Simulation summary

Al2NP in P3m1, No. 156, neutral interstitial phosphorus, biaxial ε∥ = -2%, (0001) plane in the ordered lattice's basis, cell size 36 atoms, μi at pure-element values / GGA-PBEsol / formation energy: 1.73 eV
TaTi3Si3Ge in Pmm2, No. 25, neutral silicon antisite on the titanium site (site 3 of 3), 32-atom supercell, referenced to the pure elements / r2SCAN+SOC (remark: doubtful: it includes the strain energy of another functional's geometry) / formation energy: 1.67 eV
Al6N5P in Cm, No. 8, neutral vacancy on the aluminum sublattice (site 1 of 6), 36-atom supercell, referenced to the pure elements / GGA-PBEsol (remark: doubtful: it includes the strain energy of another functional's geometry) / formation energy: 1.61 eV
Li2TaNbO6 in R3, No. 146, neutral tantalum antisite on the niobium site, 40-atom supercell, referenced to the pure elements / WC (remark: doubtful: it includes the strain energy of another functional's geometry) / formation energy: -0.81 eV
LaMn2Ge2 in I4/mmm, No. 139, neutral vacancy on the lanthanum sublattice, 25-atom supercell, referenced to the pure elements / SCAN (remark: doubtful: it includes the strain energy of another functional's geometry) / formation energy: 3.98 eV
ordered W0.5Mo0.5N in Cm, No. 8, neutral vacancy on the molybdenum sublattice (site 2 of 2), 24-atom supercell, referenced to the pure elements / GGA-PBEsol / formation energy: -0.70 eV
Ti2CN in P-1, No. 2, neutral vacancy on the titanium sublattice (next to 3 C and 3 N), 32-atom supercell, referenced to the pure elements / GGA-PBEsol / formation energy: 6.04 eV
Ga2Al2SiO8 in C2/m, neutral O vacancy (next to 1 Al and 2 Si), 39-atom cell, from the pure elements / MACE-MPA-0 (machine-learned potential) / formation energy: 6.24 eV
InGa3Sb4 in Amm2, neutral Ga interstitial, 32-atom cell, from the pure elements / r2SCAN meta-GGA (remark: doubtful) / formation energy: 1.80 eV
Zn5Se2Te3 in Cm, neutral Zn vacancy (site 1 of 5), 30-atom cell, from the pure elements / rSCAN (remark: doubtful: it includes the strain energy of another functional's geometry) / formation energy: 2.92 eV
AgCuAl in Imm2, neutral Al-on-Cu antisite, 27-atom cell, from the pure elements / r2SCAN meta-GGA / formation energy: 0.48 eV
TiMoN2 in Pmm2, No. 25, neutral molybdenum antisite on the titanium site, 32-atom supercell, referenced to the pure elements / r2SCAN meta-GGA / formation energy: 2.57 eV
Ga3Al2NP4 in Cm, No. 8, neutral nitrogen antisite on the aluminum site (next to 4 P), 30-atom supercell, referenced to the pure elements / GGA-PBEsol / formation energy: 3.67 eV
yttrium niobate (YNbO4) in P2/c, No. 13, neutral vacancy on the oxygen sublattice (4-fold site), 24-atom supercell, referenced to the pure elements / MACE-MPA-0 (machine-learned potential) / formation energy: 5.50 eV
Sn4As3 in R-3m, No. 166, neutral vacancy on the arsenic sublattice (site 1 of 2), 28-atom host supercell, Sn-rich regime / GGA-PBEsol / formation energy: 0.88 eV
lead bromide (PbBr2) in P3m1, No. 156, neutral vacancy on the bromine sublattice (site 2 of 6), 36-atom host supercell, Br-rich regime / optB88-vdW (remark: doubtful: it includes the strain energy of another functional's geometry) / formation energy: 3.08 eV
InAlAsP in Pmm2, No. 25, neutral vacancy on the phosphorus sublattice, 32-atom supercell, referenced to the pure elements / GGA-PBEsol / formation energy: 3.18 eV
tungsten mononitride (WN) in P63/mmc, No. 194, neutral vacancy on the tungsten sublattice, 36-atom host supercell, N-rich regime / GGA-PBEsol / formation energy: -1.38 eV
TaNbO5 in Pm, No. 6, neutral vacancy on the oxygen sublattice (next to 2 Nb and 1 Ta), 28-atom supercell, referenced to the pure elements / DFT-LDA / formation energy: 6.04 eV
ZrO2 in P42/nmc, neutral Zr interstitial, 48-atom cell, O-rich / GGA-PBE (remark: doubtful: it includes the strain energy of another functional's geometry) / formation energy: 13.92 eV
Cu2GaAlO4 in C2/m, No. 12, neutral vacancy on the oxygen sublattice (next to 3 Al and 1 Cu), 32-atom supercell at +2.4% equibiaxial strain parallel to (10-10), pure elements as reservoirs / MACE-MPA-0 (machine-learned potential) / formation energy: 5.97 eV
antimony telluride (Sb2Te3) in R-3m, No. 166, neutral antimony antisite on the tellurium site (6-fold site), 35-atom host supercell, Te-rich regime / DFT-LDA (remark: doubtful: it includes the strain energy of another functional's geometry) / formation energy: 0.91 eV
ordered Ta0.5Nb0.5C in Pmma, No. 51, neutral vacancy on the niobium sublattice, 32-atom supercell, referenced to the pure elements / PET-OMAD-S (machine-learned potential) / formation energy: 5.86 eV
SrTiGeO5 in P21/c, neutral O vacancy (site 4 of 5), 32-atom cell, from the pure elements / GGA-PBEsol / formation energy: 5.62 eV
CsLiH4SO5 in Cm, No. 8, neutral vacancy on the oxygen sublattice (site 1 of 4), 24-atom supercell, referenced to the pure elements / r2SCAN meta-GGA (remark: doubtful: it includes the strain energy of another functional's geometry) / formation energy: 3.71 eV
Sn2Ge3SiN8 in Cm, neutral N vacancy (site 5 of 6), 28-atom cell, from the pure elements / PET-OMAD-S (machine-learned potential) / formation energy: 1.62 eV
hexagonal GST-147 in P-3m1, No. 164, neutral vacancy on the tellurium sublattice (site 1 of 4), 36-atom supercell, referenced to the pure elements / optB88-vdW (remark: doubtful: it includes the strain energy of another functional's geometry) / formation energy: 1.38 eV
GeSi2C2Sn in P3m1, No. 156, neutral vacancy on the silicon sublattice (next to 4 Ge), 36-atom supercell, referenced to the pure elements / GGA-PBE / formation energy: -1.04 eV
tungsten phosphide (WP) in P-6m2, No. 187, neutral vacancy on the tungsten sublattice, 36-atom host supercell, W-rich regime / GGA-PBE / formation energy: 0.84 eV
LiCdPtSn in F-43m, neutral Sn-on-Pt antisite, 32-atom cell, from the pure elements / GGA-PBEsol / formation energy: 2.37 eV
ScInN2 in P3m1, neutral Sc-on-In antisite, 36-atom cell, from the pure elements / DFT-LDA (remark: doubtful: it includes the strain energy of another functional's geometry) / formation energy: -3.82 eV
4H-germanium, neutral single vacancy (site 1 of 2), 32-atom supercell, referenced to the pure elements / GGA-PBEsol / formation energy: 2.15 eV